DFT results

According to PBEsol, tetragonal Pt3RhSr2Si4 [P-4m2, no. 115] has a bulk modulus B0 of 131 GPa.

At the vdW-DF-cx level, Ta2MoSe4Te2 [P-6m2] (remark: doubtful: it includes the strain energy of another functional's geometry) shows a ΔHf of -0.6 eV/atom.

At the HSE06 level, orthorhombic AgGaO2 (silver gallium oxide) [Pna2_1, no. 33] (+3.6% shear deformation between [001] and [010]) shows a lowest photon energy hν with α ≥ 10 μm⁻¹ of 4.359 eV, a reflectance (589 nm) of 12.07 %, a n at 589 nm of 2.059, an imaginary part of the refractive index at 589 nm of 0.091, a n at 193 nm of 1.970 and an imaginary part of the refractive index at 193 nm of 0.447.

At the HSE06 level, In3GaP3Sb [Amm2] shows a lowest Γ-point phonon frequency excluding acoustic modes (imaginary reported as negative) of 52.67 cm⁻¹.